First-principles data

r2SCAN gives Cs4V2O7 [C2/m] a mean atomic volume of 22 Å^3/atom.

r²SCAN+rVV10 gives K3Po2 [C2/c] a mean atomic volume of 40 Å^3/atom.

r2SCAN gives VSi [#198] a mean atomic volume of 13 Å^3/atom.

r²SCAN+rVV10 predicts that TcCd2I8 [#12] has a mean atomic volume of 39 Å^3/atom.

r2SCAN predicts that Cu2Mg2LaGe2 [#166] has a mean atomic volume of 19 Å^3/atom.

r2SCAN gives LuCo6Ge6 [P6/mmm] a mean atomic volume of 13 Å^3/atom.

r²SCAN+rVV10 predicts that BiYBr6 [#5] has a mean atomic volume of 35 Å^3/atom.

r2SCAN gives Zr2V4Zn3C3 [C2/c] a mean atomic volume of 13 Å^3/atom.

r²SCAN+rVV10 predicts that AgLaSrTeS2 [#63] has a mean atomic volume of 29 Å^3/atom.

r²SCAN+rVV10 gives BaPtSb [P63/mmc] a mean atomic volume of 29 Å^3/atom.

r2SCAN predicts that OsBi3O8 [#2] has a mean atomic volume of 14 Å^3/atom.

r2SCAN gives Zr3Pt3Sb4 [I-43d] a mean atomic volume of 21 Å^3/atom.